Computed values

At the r2SCAN level, the (112) surface of Mn5Ga2Al (space group I4/mmm) shows a work function of 4.24 eV.

At the r²SCAN+rVV10 level, HfMoCo2Si2 (space group Cmc21) (remark: the magnetic order is undecided) shows a total magnetic moment per atom of 0.00 μB per atom.

At the PBEsol level, the (20-21) face of niggliite (PtSn) shows a work function of 4.55 eV.

At the the study of a defect (r²SCAN+rVV10, against HSE06's band edges) level, a cesium-on-barium substitution in Ba2CaH6 (space group #62) shows an impurity formation energy for a Fermi level at the center of the band gap of 1.84 eV.